DFT results

optB88-vdW//rev-vdW-DF2 gives surface-bound Si2H6 on IrSi (011) in the b < a < c axis setting, Si-terminated (remark: the same calculation in rev-vdW-DF2 missed its lab check on binding energies; some starts fell apart, so it may be short-lived) a harmonic Gibbs free energy of adsorption at 10 Pa and 200 °C of 0.64 eV, a harmonic Gibbs free energy of adsorption at 10 Pa and 300 °C of 0.87 eV and a harmonic Gibbs free energy of adsorption at 10 Pa and 400 °C of 1.09 eV.
ωB97M-V without VV10//ωB97X-D3(BJ) gives gaseous CF2ClI (name: chlorodifluoroiodomethane) a magnitude of the dipole moment of 0.87 D.
transition-state theory on CCSD(T)//PBE0-D3(BJ) gives the gas-phase reaction SiH2Cl2 + HF → SiHFCl2 + H2 (remark: not checked against measurements; the barrier from the reactants' complex may be much higher) a log10 of the effective first-order rate constant in s⁻¹ for 100 Pa of coreactant at 200 °C of -11.9, a log10 of the effective first-order rate constant in s⁻¹ for 100 Pa of coreactant at 300 °C of -9.2 and a log10 of the effective first-order rate constant in s⁻¹ for 100 Pa of coreactant at 400 °C of -7.3.
transition-state theory on ωB97M(2)//PBE0-D3(BJ) predicts that the gas-phase reaction Ti(OMe)4 + NH3 → Ti(NH2)(OMe)3 + MeOH (remark: not checked against measurements; the saddle lies below the separated products; the barrier from the reactants' complex may be much higher) has a log10 of the effective first-order rate constant in s⁻¹ for 100 Pa of coreactant at 200 °C of -4.1, a log10 of the effective first-order rate constant in s⁻¹ for 100 Pa of coreactant at 300 °C of -2.9 and a log10 of the effective first-order rate constant in s⁻¹ for 100 Pa of coreactant at 400 °C of -2.1.
transition-state theory on rev-vdW-DF2//r²SCAN+rVV10 gives trimethylaluminium adsorbed on a full inhibitor layer of acetic acid (bound by AcOH + OH* → C2H3O2* + H2O; 5.4 per nm²), less one molecule per cell, on amorphous Al2O3 surface with an OH density of 7.2 nm⁻² (surface cell area 1.11 nm²) (remark: not checked against measurements; one patch of a glass that a learned potential made; the reference layer relaxed to a lower form; the slab has a lower form; with estimated vibrations) an Arrhenius activation energy of molecular desorption at 250 °C of 1.22 eV, a log10 of the rate constant for non-dissociative desorption in s⁻¹ at 150 °C of 4.8, a log10 of the rate constant for non-dissociative desorption in s⁻¹ at 250 °C of 7.6 and a log10 of the rate constant for non-dissociative desorption in s⁻¹ at 350 °C of 9.5.
transition-state theory on r²SCAN+rVV10 gives the reaction SiH2Cl2(g) → SiHCl2* + H* (dissociative adsorption) at the two atoms of one dimer (bare Si and bare Si) on clean Si(001)-2×1 (2.36 nm² cell) (remark: this method missed its lab check on barriers) a log10 of the reaction rate per free site in s⁻¹ from the gas at 1 Torr and 400 °C of 2.6, a log10 of the reaction rate per free site in s⁻¹ from the gas at 1 Torr and 600 °C of 2.4, a log10 of the reaction rate per free site in s⁻¹ from the gas at 1 Torr and 800 °C of 2.2, a log10 of the reaction rate per free site in s⁻¹ from the gas at 1 Torr and 1000 °C of 2.2, a log10 of the rate constant in s⁻¹ from the adsorbed state at 400 °C of 11.0 and a log10 of the rate constant in s⁻¹ from the adsorbed state at 600 °C of 11.2.
DFT (r2SCAN) predicts that the H–Ca complex (H_i–Ca_Zr) in baddeleyite (ZrO2) (charge -1, C1 symmetry, local vibrational mode: the 2nd highest of 2, a bend or wag of H across its bond to O) has a mode kinetic energy fraction on the defect H of 0.97.
hybrid DFT (HSE06) predicts that Co-doped m-ZrO2 (P21/c), 6.25 cat% Co, with 3.12% compensating O vacancies (zero stress, one Zr30Co2O62 special quasirandom structure (SQS)) (remark: not checked against measurements) has an average high-frequency dielectric constant ε∞ of 4.44.
harmonic transition-state theory on rev-vdW-DF2 predicts that CF_ad → Cad + F_ad on the (111) surface of Cu (remark: this method missed its lab check on barriers) has a log10 of the forward rate constant in s⁻¹ at 200 °C of -4.8, a log10 of the forward rate constant in s⁻¹ at 300 °C of -1.6, a log10 of the forward rate constant in s⁻¹ at 400 °C of 0.6 and a log10 of the reverse rate constant in s⁻¹ at 300 °C, per site at unit coverages of 3.9.
r²SCAN-D4//ωB97X-D3(BJ) predicts that the gas-phase dissociative electron attachment e⁻ + Rh(OH) → Rh + OH⁻ (remark: not checked against measurements; a ground state's spin is unsure; an atom's spin-orbit lowering may be too small) has a thermodynamic threshold (T = 0 K) of 1.44 eV.
PBEsol at r²SCAN's lattice predicts that the Ga–N complex (Ga_i–N_O) in monoclinic Ga2O3 (charge state +2, 3-fold coordinated O site and 4-fold coordinated Ga site, C1 symmetry but close to Cs) has a ⟨d(N–Ga)⟩ over 2 Ga neighbors of the defect N of 1.832 Å.
PBEsol on r²SCAN+rVV10 geometries gives a shorted SrRuO3(001)/BaTiO3(001)/SrRuO3(001) MFM stack (tetragonal P4mm ferroelectric, SrO electrode termination) (17 cation planes thick, ending in TiO2, cubic perovskite SrRuO3 strained to fit the film, abrupt single-domain model, with Al in place of all the outermost cations at its top interface, polarized toward the top interface, reached by spontaneous reversal from the opposite polarity) (remark: not checked against measurements; sensitive to spin) a normal component of the electric field within the film (negative if directed against the polarisation) of -0.2 MV/cm.
DFT (r2SCAN) gives Mo at the [1-100](11-23) STGB in hcp Ru (tilt axis [1-100], boundary plane (11-23)) (most favorable segregation site, 1 solute per 0.83 nm²) a shortest Mo-Ru distance from the solute of 2.65 Å, a Mo solute charge from Bader analysis of 0.83 e and a site volume of the Mo solute from Voronoi tessellation of 15.6 Å³.
collision-limit rate theory on ωB97M-V//ωB97X-D3(BJ) predicts that the gas-phase silylation ScCl3 + SiHCl3 → Sc(SiCl3)Cl2 + HCl (remark: not checked against measurements; no saddle was found, and the real rate may be far lower; a second search found a slower path, over a saddle) has a log10 k∞ at 100 °C (upper limit, k∞ in cm³ molecule⁻¹ s⁻¹) of -30.4, a log10 k∞ at 200 °C (upper limit, k∞ in cm³ molecule⁻¹ s⁻¹) of -26.1, a log10 k∞ at 300 °C (upper limit, k∞ in cm³ molecule⁻¹ s⁻¹) of -23.2 and a log10 k∞ at 400 °C (upper limit, k∞ in cm³ molecule⁻¹ s⁻¹) of -21.3.
optB88-vdW//r²SCAN+rVV10 gives GeCl4 adsorbed on amorphous SiO2 surface with an OH density of 4.1 nm⁻² (surface cell area 1.45 nm²) (remark: not checked against measurements; one patch of a glass that a learned potential made; the reference surface relaxed to a lower form; the slab has a lower form) a non-dissociative adsorption energy (negative if bound) of -0.81 eV.
DFT (r2SCAN) gives a Ga atom (with a share of the trapped electrons; neighbours O at 1.90, 1.95 and 1.97 Å; nearest metal In at 2.76 Å; 1.08 Å from the defect) at an O vacancy (charge 0; the missing O was bonded to 2 In and 1 Ga; nearest metals Ga at 1.1 Å, In at 2.0 Å, In at 3.0 Å, Zn at 3.2 Å and In at 3.6 Å) in a-InGaZnO4 (cooling rate 270 K/ps) (remark: a learned potential made the glass; includes a lasting rearrangement of the glass) a defect-induced increase in the s-electron population of the atom's sphere of 0.11.